Computed values

ZrS2, sheet by DFT-HSE06 → IP 7.1 eV
RaSr2F6 in I4/mmm, (100) surface, 4.2 Å film by HLE16 → IP 8.5 eV
Cd4ZnS4Te in R3m, (11-20) surface, 4.1 Å film by DFT-r2SCAN → IP 6.1 eV
CoSb2O3Br2, sheet by N12-SX → IP 6.8 eV
BeZnSn₂As₄ (100) in I4̄2m, 14.4 Å thick layer by vdW-DF2 → IP 4.6 eV
Cs2MoOCl5 in I4mm, (100) surface, 14.3 Å film by DFT-r2SCAN → IP 5.9 eV
chalcopyrite CuGaSe₂ (110) in I4̄2d, 4.0 Å thick layer by DFT-HSE06 → IP 6.3 eV
Mg₂SeTe (112̄0) in R3m, 10.9 Å thick layer by DFT-PBEsol → IP 5.8 eV
BeGeN₂, (110) thin film, slab thickness of about 7 Å, indexed in the ordered cell, Be atoms nearest the surface replaced with Ca by mTASK → IP 2.2 eV
RbLiCl₂ (100) in Cmcm, 4.1 Å thick layer by DFT-PBEsol → IP 6.5 eV
MnTeMoO₆ in P2₁2₁2, freestanding sheet, 1 monolayer by HSE03 (remark: not the ground state) → IP 7.3 eV
MgPb₄Se₅ (110) in C2/m, 12.0 Å thick layer by WC → IP 4.7 eV
ZnBi₂F₈ (010) in C2/m, 3.7 Å thick layer by DFT-HSE06 → IP 8.5 eV
Cs₂AgGaCl₆ (110) in Fm3̄m, 14.3 Å thick layer by DFT-PBEsol → IP 6.4 eV
FeTa₂O₆ (010) in C2/m, 5.6 Å thick layer by DFT-r2SCAN → IP 3.4 eV
CaV₂O₆ (001) in C2/c, 5.6 Å thick layer by MS-PBEl → IP 8.3 eV
ZrSnS₃Se in Cm, freestanding sheet, N = 2 layers by r2SCAN+rVV10 (remark: doubtful: the smearing may have much effect on the result) → IP 6.6 eV
Sr₂Nb₂O₇ (110) in C2/m, 5.6 Å thick layer by rMS-RPBEl → IP 6.3 eV
SrCuBiS₃ (010) in P2₁/m, 7.9 Å thick layer by DFT-PBEsol → IP 4.6 eV
KPF6 in R-3, (11-20) surface, 3.7 Å film by GAM → IP 8.9 eV
CdZn3S4 in R3m, (11-20) surface, 9.6 Å film by HISS → IP 7.1 eV
Ba2MgP2 in Cmc21, (100) surface, 4.4 Å film by DFT-r2SCAN → IP 2.4 eV
SrCuS₂ (001) in Cmcm, 4.5 Å thick layer by DFT-r2SCAN → IP 5.2 eV
CuAsO₂ in P1̄, freestanding sheet, N = 2 layers by PBEsol+D3(BJ) → IP 4.6 eV
Li₂O (001) in P4₂/mnm, 4.6 Å thick layer by DFT-HSE06 → IP 5.6 eV
VSe₂, freestanding sheet by DFT-HSE06 → IP 6.1 eV
CoAsTe (001) in P2₁3, 14.8 Å thick layer by HISS → IP 5.6 eV
InGaSb2 in Pmc21, (010) surface, 7.7 Å film by DFT-PBEsol → IP 4.5 eV
Mo4Se7S in R3m, sheet, 1 layer by HSE06+D3 (remark: doubtful) → IP 5.7 eV
CaPtAs in Pmc21, (110) surface, 3.9 Å film by r2SCAN+rVV10+SOC → IP 2.8 eV
ZrSi₂O₆ (001) in C2/c, 10.2 Å thick layer by SCAN+rVV10 → IP 6.9 eV
CaLa₂ZrO₆ (010) in P2₁/c, 6.0 Å thick layer by r2SCAN+D3(BJ)-ATM → IP 5.3 eV